Simulation summary

LAK gives the (110) surface of GaAl2As3 (space group Cmc21) (12.0 Å film) an ionisation energy of 5.59 eV.
MS-B86bl predicts that a (001) film of Sr2SbBr (about 10 Å thick ({100} on the underlying cubic axes), with As for the outermost Sb) has an ionisation energy of 3.33 eV.
DFT (LDA) predicts that the (110) surface of MnGa2O4 (space group C2/m) (14.3 Å film) (remark: not the ground state) has an ionisation energy of 4.70 eV.
DFT-PBEsol gives the AcSCl(110) surface (space group F-43m) (12.3 Å slab) an ionisation energy of 4.95 eV.
r2SCAN+rVV10 gives a sheet of TeAsCl (space group P63mc) (2 layers) (remark: doubtful) an ionisation energy of 7.25 eV.
HISS predicts that the ordered Hg0.6Zn0.4Te(11-20) surface (space group R3m) (9.0 Å slab) has an ionisation energy of 5.73 eV.
DFT (r2SCAN) predicts that the ordered In1.5Al0.5NAs(010) surface (space group Cm) (5.5 Å slab) has an ionisation energy of 5.10 eV.
SOGGA gives the ordered K0.5Na0.5TlO(010) surface (space group Cm) (7.1 Å slab) an ionisation energy of 3.74 eV.